MgAg2La (space group Fm-3m), (110) surface, 5.0 Å film by DFT-PBEsol -> calculated band gap 0.00 eV